Calculated properties

A top Ga atom (originally bonded to 3 F and 2 O) carrying 2 hfac (the surface has 2 F fewer) on fluorinated β-Ga$_{2}$O$_{3}$ (010) surface with an F coverage of 11.6 nm⁻² (simulation cell with a 1.37 nm² cross-section parallel to the surface) was studied in r²SCAN+rVV10 (remark: a state may be metastable; the surface is metastable, as it has a lower form), where its Bader charge on Ga equals 2.09 e, its overall QTAIM (Bader) charge of the ligands equals -1.36 e, its outward relaxation of the Ga atom equals 0.11 Å, its minimum Ga-surface bond length equals 1.84 Å and its number of surface bonds retained by the Ga atom equals 3.